Computed values

Crystal  Space group  Method  Remark  Result
Mo3VSe8  P-6m2  r²SCAN+D3(BJ)  -  total magnetic moment per atom 0.08 μB/atom
rhombohedral InAlGa4N6  R3  PET-OMat-S+D3(BJ) (machine-learned potential)  without LO-TO splitting  highest-frequency Γ mode without LO–TO splitting 708 cm^-1